DFT results

| Compound | Space group | Functional | Remark | Bulk modulus [GPa] |
|---|---|---|---|---|
| LiVTiSe4 | Cm | MACE-MPA-0 (machine-learned potential) | - | 34 |
| Ta2Co3 | Fdd2 | EAM (force field) | doubtful: it relaxed to a cell whose proportions differ from the given one's by over 8% | 175 |
| Sc3S2 | R-3m | MACE-MPA-0 (machine-learned potential) | - | 83 |
| VWO5 | C2/c | PET-OMat-S (machine-learned potential) | - | 61 |